Calculated properties

At the DFT (r2SCAN) level, NiCu₃ (Cmmm) shows a Tc with μ* = 0.10 of 0.00 K and a Tc with μ* = 0.16 of 0.00 K. At the DFT (r2SCAN) level, alpha-tungsten monoboride (I4₁/amd) shows a Tc with μ* = 0.10 of 2.3 K and a Tc with μ* = 0.16 of 0.60 K. According to DFT (r2SCAN), LaRh3B2 (P6/mmm) has a Tc with μ* = 0.10 of 7.8 K and a Tc with μ* = 0.16 of 4.7 K. According to DFT (r2SCAN), B2 MgAg (Pm3̄m) has a Tc with μ* = 0.10 of 0.00 K and a Tc with μ* = 0.16 of 0.00 K. At the DFT (r2SCAN) level, BaSc₂Sb₂O (P4/mmm) shows a Tc with μ* = 0.10 of 0.00 K and a Tc with μ* = 0.16 of 0.00 K. According to DFT (r2SCAN), NbSn₂ (Fddd) has a Tc with μ* = 0.10 of 7.4 K and a Tc with μ* = 0.16 of 5.6 K. At the PBEsol with spin–orbit coupling level, Ta₅As₄ (I4/m) shows a Tc with μ* = 0.10 of 0.12 K and a Tc with μ* = 0.16 of 0.00 K. At the DFT (r2SCAN) level, dinickel silicide (P6̄2m) shows a Tc with μ* = 0.10 of 0.00 K and a Tc with μ* = 0.16 of 0.00 K.